Calculated properties

When the removal of one surface atom as InF3(g) on HF-adsorbed InP(110) (surface density 2.0 HF nm⁻², no preadsorbed species) (1.47 nm² surface cell) is calculated with r²SCAN+rVV10 (remark: not checked against measurements; a rebuilt layer, which a real surface needn't reach; an upper bound), the lowest removal energy found among the sites, with any ligands supplied by the surface is 4.51 eV.
When the gas-phase dissociative ionization e⁻ + MgH(NEtMe) → Mg(NEtMe)⁺ (rearranged) + H + 2 e⁻ is calculated with r²SCAN-D4//ωB97X-D3(BJ) (remark: not checked against measurements), the thermochemical reaction threshold ΔE(0 K) is 9.53 eV.
When the gas-phase dissociation BH2(AsH3)⁻ (rearranged) → BH(AsH3)⁻ (rearranged) + H is calculated with ωB97M-V//ωB97X-D3(BJ) (remark: not checked against measurements), the dissociation energy at 0 K is 4.02 eV.
We ran r²SCAN on PBEsol geometries on randomly distributed substitutional Si on Ni sites in nickel monosilicide (Pnma, #62) (defect-to-lattice-site ratio 12.0:100, corresponding to 24% of the nickel positions) (remark: many defects may have changed form on relaxing; a cell changed shape, which a film might not allow) and found that its N(EF) is 0.33 states/(eV atom).
When gaseous Ru(NH2) (name: amidoruthenium) is calculated with binary-encounter-Bethe (BEB) theory on Hartree-Fock orbitals with an ωB97M-V threshold (remark: not checked against measurements; Hartree-Fock's electronic state may differ from DFT's), the Maxwellian-averaged ionization rate coefficient at an electron temperature of 2 eV is 9.2e-16 m³/s, the Maxwellian-averaged ionization rate coefficient at an electron temperature of 3 eV is 4.9e-15 m³/s, the Maxwellian-averaged ionization rate coefficient at an electron temperature of 5 eV is 2.2e-14 m³/s and the Maxwellian-averaged ionization rate coefficient at an electron temperature of 10 eV is 8.7e-14 m³/s.
We ran HSE06 hybrid DFT on a V_Ga–H complex near the a-SiO2/a-InGaZnO4 interface (2.6 Å deep in a-InGaZnO4, measured from interface 1) (remark: one site in one model; a metastable level; includes a wider rearrangement of the stack; this method missed its lab check) and found that its (-1/-2) charge transition level above the VBM of amorphous InGaZnO4 is 1.30 eV.
We ran binary-encounter-Bethe (BEB) theory on Hartree-Fock orbitals with an ωB97M-V threshold on gaseous Mo(C6H6)(CO) (name: (benzene)(carbonyl)molybdenum) (remark: not checked against measurements; Hartree-Fock's electronic state may differ from DFT's) and found that its maximum of the total ionization cross section σ_ion(E) for electron collisions is 22.6 Å² and its incident electron energy at maximum ionization cross section is 72 eV.
When the reaction O-H* + HfCp(NMe2)3 → O-Hf(NMe2)3* + CpH (HfCp(NMe2)3 = (cyclopentadienyl)tris(dimethylamido)hafnium) on β-Si3N4(0001) with 6.0 × 10¹⁴ cm⁻² OH and 6.0 × 10¹⁴ cm⁻² NH (1.50 nm² supercell) is calculated with rev-vdW-DF2//r²SCAN+rVV10 (remark: not checked against measurements; the gaseous product is hardly bound there; the slab has a lower form), the final-state energy with products adsorbed, relative to reactants at infinite separation is -0.01 eV.
When the band of the O-H stretch of hydrogen-bonded OH bonded to Ga (2 modes per cell) on hydroxylated β-Ga2O3(010) slab carrying 5.8 bridging and 5.8 terminal OH groups per square nanometer (cell area 1.4 nm²) is calculated with r²SCAN+rVV10 (remark: such values missed their lab check in r2SCAN+rVV10; noisy force constants), the intensity-weighted harmonic frequency ΣI_iω_i/ΣI_i is 3555 cm^-1 and the harmonic wavenumber after deuteration (H → D) is 2588 cm^-1.
When the C-vacancy pair (C(Si)–V(Si)) in zinc-blende SiGe (ordered alloy, total magnetic moment 1 μB for q = -1 and 0 μB for q = -2) is calculated with HSE06 hybrid DFT (remark: the spin is unsure; the same atoms are lower as another defect), the mass-weighted atomic displacement between the relaxed -1 and -2 charge states is 2.51 amu^½ Å and the peak atomic displacement for the -1/-2 charge-state pair is 0.18 angstrom.
We ran r²SCAN+rVV10 on a (100) superlattice of rutile TiO2 and GeO2 (3 and 3 cation planes in turn, stress-free, space group P2/m) (remark: not checked against measurements) and found that its O character of the VBM is 0.99, its Ti contribution to the conduction band minimum is 0.81, its Ge contribution to the conduction band minimum is 0.10 and its O contribution to the conduction band minimum is 0.09.
When substitutional Mg on the Al site in aluminium nitride is calculated with DD-RSH-CAM (remark: a further charge may be stable; this method missed its lab check), the most positive thermodynamically stable charge state is 0.00 e and the lowest stable net charge is -1 e.
We ran transition-state theory on PBE0-D3(BJ) on the gas-phase reaction ZnMe(StBu) → ZnMe(SH) + Me2C=CH2 (remark: not checked against measurements) and found that its log10 of the high-pressure-limit rate constant in s⁻¹ at 200 °C is -10.0, its log10 of the high-pressure-limit rate constant in s⁻¹ at 300 °C is -5.7 and its log10 of the high-pressure-limit rate constant in s⁻¹ at 400 °C is -2.7.
We ran r²SCAN+rVV10//rev-vdW-DF2 on H2O* on N/Ti-terminated TiN(100) (remark: the same calculation in rev-vdW-DF2 missed its lab check) and found that its adsorption energy, with more negative values meaning stronger binding is -0.72 eV.
We ran RPBE//r²SCAN+rVV10 on the removal of one surface atom as CuCl2(g) on Cl-adsorbed Cu(110) (θ = 8.4 Cl/nm², initially adsorbate-free surface) (0.72 nm² surface cell) (remark: not checked against measurements; an upper bound) and found that its lowest removal energy found among the sites, with any ligands supplied by the surface is 1.13 eV.
When Mo3Al8 (C2/m, #12) (single-crystalline, (001) top surface, I ∥ [010], specularity parameter p = 0 at all surfaces) is calculated with r²SCAN + a Boltzmann size-effect model (remark: not checked against measurements; its bulk resistivity comes from a calculation that missed its lab check; it has a gap in HSE06, so may be no metal), the film resistivity ρ at t = 5 nm, T = 295 K is 1260 uOhm cm, the film resistivity ρ at t = 10 nm, T = 295 K is 874 uOhm cm and the film resistivity ρ at t = 20 nm, T = 295 K is 643 uOhm cm.
We ran HSE06-D3(BJ)//r²SCAN+rVV10 on the etch step (*Si)2SiCl2 + Cl2(g) → (*Si)SiCl3 + *SiCl (Cl2 breaking the Si-Si back bond; once the site has reacted with 1 Cl2) on Si(100) 2×1 with both atoms of every dimer bearing one Cl (1.18 nm² surface cell) (remark: r2SCAN+rVV10 missed its lab check on barriers; a lower path may exist; includes the strain of a crowded layer) and found that its E(TS) − E(adsorbed state) is 0.69 eV, its TS energy relative to separated reactants is 0.47 eV, its barrier height for the reverse reaction is 3.11 eV and its highest overall barrier between any state and a later state on the energy profile is 0.69 eV.
When the aqueous equilibrium [Ce(HO2)(H2O)7]³⁺ ⇌ [Ce(O2)(H2O)6]²⁺ + H2O + H⁺ (ligand, in any protonation state: peroxide) is calculated with PBE0-D3(BJ)/SMD//B3LYP-D4 with no outer waters and a literature proton hydration energy (remark: the same calculation in ωB97M-V/SMD missed its lab check; the method's mean absolute error on like measurements is 4.1 log units; a structure keeps a stray imaginary mode), the acid dissociation exponent at 25 °C is -7.0.
We ran RPBE + transition-state theory with r²SCAN vibrations on Al_Ni–V_Ni defect complex in Al3Ni5 (Cmmm, #65) (with lattice parameters ordered a < b) (remark: the same calculation in r2SCAN missed its lab check on diffusion in compounds; a lower path may exist) and found that its log10(D_defect,a / cm² s⁻¹) at 300 °C is -19.0.
When the gas-phase dissociation SiF(OEt)⁺ → SiF + OEt⁺ (rearranged) is calculated with ωB97M-V//ωB97X-D3(BJ) (remark: not checked against measurements), the dissociation energy at 0 K is 1.86 eV.
We ran HSE06 on r²SCAN geometries on the recoil ejection of O from the surface of fluorinated monoclinic ZrO2(001), with 7.5 bridging F per nm² (kick along the outward normal to the O atom, which has 2 O-Zr bonds to the surface and lies 0.22 Å below the highest atom, 1.07 nm² cell at 0 K) (remark: not checked against measurements) and found that its energy required to fully detach neutral O without re-optimisation of any atomic positions is 9.09 eV.
We ran r2SCAN meta-GGA on an Rb atom inserted into amorphous Si3N4 (in charge state +1, EF = (E_VBM + E_CBM)/2, averaged over the most favourable site per cell) (remark: not checked against measurements; a learned potential made the glass; the guest binds to a flaw of the glass in some cells; the glass settled further in some cells) and found that its solution energy relative to bulk Rb is -0.07 eV and its dissolution energy with respect to a free Rb atom is -0.81 eV.
We ran transition-state theory on r²SCAN+rVV10 on the reaction O-[C4H12NSi]* + Ru(EtCp)(dmpd) → O-Ru(EtCp)* + [C4H12NSi]dmpd (Ru(EtCp)(dmpd) = (2,4-dimethylpentadienyl)(ethylcyclopentadienyl)ruthenium) at a full inhibitor layer of bis(dimethylamino)dimethylsilane (bound by SiMe2(NMe2)2 + H* → SiC4H12N* + C2H7N; 0.7 per nm²) on methylated a-SiO2 (SiOCH model) with 2.8 Si-CH3 and 1.4 OH per nm² (1.45 nm² supercell, gas pressure 10 Pa) (remark: not checked against measurements; a higher saddle may lie on the way; one patch of a glass that a learned potential made; the slab may have a lower form; with estimated vibrations) and found that its lg(r_net / s⁻¹) per site, competing pathways excluded, T = 150 °C is -32.6, its lg(r_net / s⁻¹) per site, competing pathways excluded, T = 250 °C is -26.6 and its lg(r_net / s⁻¹) per site, competing pathways excluded, T = 350 °C is -22.6.
We ran B2GP-PLYP-D3(BJ)//ωB97X-D3(BJ) on the gas-phase dissociative ionization e⁻ + MoMeCl5 → MoCl5 + CH3⁺ + 2 e⁻ (remark: not checked against measurements) and found that its thermochemical reaction threshold ΔE(0 K) is 10.38 eV.